Calculated properties

[r²SCAN] ZnMnHf₂ (P4/mmm): interband ε2 (0.5 eV) = 63, interband ε2 (0.75 eV) = 42, interband ε2 (1 eV) = 25, interband ε2 (1.25 eV) = 23, interband ε2 (1.5 eV) = 22, interband ε2 (2 eV) = 19